First-principles data

PET-OMAD-S (machine-learned potential) predicts that InAl3As2Sb2 (R3m) has a volume per atom of 27.2 Å³ per atom.

DFT-HSE06 predicts that wolframite-type magnesium tungsten oxide (under biaxial strain of +2% in the (001) plane) (remark: without LO-TO splitting) has a highest-frequency Γ mode without LO–TO splitting of 926 cm⁻¹. As measured, unstrained MgWO4 (wolframite, P2/c) has a highest zone-centre phonon of 916.8 cm⁻¹ (highest Raman-active mode (Ag); infrared modes not listed, Raman spectroscopy).

revM06 gives AlAuTe2 (I-42d, #122) a volume per atom of 30.0 Å³ per atom.

r2SCAN+SOC predicts that Sn2Mg2Se3Te (Cm, #8) has a volume per atom of 25.8 Å³ per atom.

DFT (LDA) predicts that GaAlN2 (Cm, #8) has an AlN–GaN mixing energy (P63mc endmembers as reference) of 6.045 meV atom⁻¹.

HSE03 predicts that FeV2 (C2/c, #15) (lattice parameters set to Mn2Fe values) has a DOS within ~0.2 eV of EF of 0.584 states/eV per atom.

PBEsol+DMFT gives Pt4Ni (I4/m) a computed VBM–CBM gap of 0.00 eV.

DFT-r2SCAN predicts that MgNaRb2F6 (Fm-3m, #225) has a ΔEf of -2.93 eV atom⁻¹.

SevenNet-l3i5 (machine-learned potential) predicts that ZnGeIn4O8 (R3m, #160) has a VRH shear modulus G of 41.91 GPa, an E_VRH of 113.3 GPa, a single-crystal elastic constant C11 of 202.0 GPa, a single-crystal elastic constant C12 of 106.7 GPa, a single-crystal elastic constant C13 of 94.89 GPa and a single-crystal elastic constant C33 of 161.2 GPa.

DFT-r2SCAN predicts that MgCdPt2In2 (P-4m2) (+1% biaxial strain in the (001) plane) has a volume per atom of 21.6 Å³ per atom.

DFT-HSE06 predicts that NiPtHf2Ge2 (R3m, #160) has a ΔEf of -0.97 eV atom⁻¹.

DFT-PBEsol gives AlZnCuSe3 (Cm, #8) a ΔEf of -0.61 eV atom⁻¹.

rigid-ion Morse (force field) gives ZrSi2O6 (P-31m, #162) a VRH shear modulus G of 145.0 GPa, an E_VRH of 371.4 GPa, a single-crystal elastic constant C11 of 509.8 GPa, a single-crystal elastic constant C12 of 198.8 GPa, a single-crystal elastic constant C13 of 174.8 GPa and a single-crystal elastic constant C33 of 439.5 GPa.

BEEF-vdW gives W2IrCo (P4/mmm) (on the lattice of W2IrRh) a DOS within ~0.2 eV of EF of 0.680 states/eV per atom, an average Fermi velocity of 4.578 10⁵ m/s, a free-carrier plasma energy averaged over all directions of 5.731 eV, an intraband plasma frequency ωp (E ∥ ab) of 6.172 eV, a bare c-axis plasma frequency ωp,c of 4.729 eV and a (ρλ)_avg over directions of 8.988 10⁻¹⁶ Ω m².

mTASK gives Li2CrOCl5 (Cm) a computed VBM–CBM gap of 1.59 eV.

PET-MAD-S 1.6 (machine-learned potential) predicts that B2 ruthenium aluminide (Pm-3m, #221) (+4.5% [001]/[110] shear strain) has a lowest optical phonon frequency at Γ (imaginary shown as negative) of 290.8 cm⁻¹.

HSE06+D3(BJ) predicts that Sb3AsO2S4 (Cm, #8) (remark: doubtful: it relaxed to a cell whose proportions differ from the given one's by over 8%) has a computed VBM–CBM gap of 1.38 eV.

DFT-PBEsol predicts that GaInPSb (P3m1, #156) has a DOS within ~0.2 eV of EF of 0.168 states/eV per atom and an average Fermi velocity of 3.427 10⁵ m/s.

DFT-PBEsol predicts that zinc-blende aluminium phosphide (F-43m, #216) has a volume per atom of 20.4 Å³ per atom.

AM05 predicts that HgAu2GeTe4 (I-42m, #121) (+0.5% strain applied along the [100] axis) has a DOS within ~0.2 eV of EF of 0.150 states/eV per atom.

DFT-PBEsol gives SnAg2Cu (I4/mmm, #139) a single-crystal elastic constant C33 of 134.5 GPa, a single-crystal elastic constant C44 of 28.16 GPa and a νH of 0.417.

LAK predicts that Ti2Se (P63/mmc, #194) has a DOS within ~0.2 eV of EF of 0.670 states/eV per atom.

PET-OMat-S (machine-learned potential) gives SnLiP (P63mc, #186) a ΔEf of -0.14 eV atom⁻¹.

DFT (LDA) gives CdPd3 (Pmm2, #25) a DOS within ~0.2 eV of EF of 0.837 states/eV per atom and an average Fermi velocity of 3.271 10⁵ m/s.